Crystal, Space group, System, Functional, Remark, Result, experiment
AgAsO2, C2, -, HSE06@PBE, -, theoretical minimum vertical band gap 3.855 eV, -
Cu4InGa3O8, C2/m, -, LDA, -, lattice parameter along the a axis 23.21 angstrom; b 3.012 angstrom; lattice constant c 5.253 angstrom, -
TiNbO4, Cmmm, "(100) surface, 6.6 Å film", r²SCAN, -, vacuum work function 4.66 eV, -
CuClBr, Cm, "2D sheet, 1 layer", PBE+D3(BJ), -, ΔE_f -0.43 eV per atom, -
Ta2Nb2V2C5N, Pm, -, PET-OMat-S (machine-learned potential), -, ΔE_f -0.21 eV per atom, -
hexagonal zinc selenide (11-20), -, 6.1 Å film, HSE06@PBE, -, theoretical minimum vertical band gap 3.163 eV, "bulk ZnSe (wurtzite, P63mc): band gap 2.83 eV"
Mg3CuCl8, P2/m, "2D sheet, 2 layers", PBE+D3(BJ), -, vacuum work function 6.84 eV, -
Bi5SbTe9, Cm, "2D sheet, 2 layers", rVV10, -, cleaving energy 0.42 J/m^2, -
InGa5Se3S3, -, sheet, RPBE, doubtful, valence band maximum below the vacuum level 5.81 eV, -
AlN, -, sheet, PET-OMat-S (machine-learned potential), -, mean 2D Young's modulus 106.7 N/m, -
CuAu-I ordered InGaAs2, P-4m2, "Ge substituting for In, 1 in 8", GGA-PBE, -, energy of substitution 0.88 eV, -
delafossite CuInO2, R-3m, "(11-20) surface, 5.0 Å film", r2SCANh, -, theoretical minimum vertical band gap 1.238 eV, -
Li2ScAg2, C2/m, -, GGA-PBEsol, -, average volume per atom 16.7 Å³ per atom, -
TiCrSe2, P-3m1, -, GGA-PBEsol, -, average volume per atom 16.8 Å³ per atom, -
HfWTe8 (1 1 0), P422, 14.0 Å film, GGA-PBE, -, vacuum work function 3.99 eV, -
neighborite (sodium magnesium fluoride), -, "(0 0 1) face, 8.0 Å film", GGA-PBEsol, -, conduction band minimum below the vacuum level 2.19 eV, -